[revPBE] Ti2HgSn (space group Pmmm, orthorhombic), (110) surface, film 4.8 angstroms in thickness: DOS within ~0.2 eV of EF = 1.247 states/eV per atom